formula	case	functional	remark	min. Mo-Mo bond distance [Å]	maximum Mo–Mo bond length [Å]	Mo–Mo_ads bond length [Å]
uncovered (110) face of molybdenum	surface Mo atom (bonded to 10 Mo, and to Mo of the adsorbate; 0.1 Å below the adsorbate-free surface's top heavy atom; one of 2 alike) beside the adsorbed product of the step MoCl3* → MoCl2* + Cl* (earlier: MoCl5 dissociates at its bond to Cl, then the fragment gives Cl to the face), adsorption density 0.89 nm⁻²	r2SCAN+rVV10	the product may have lower forms	2.61	3.25	2.32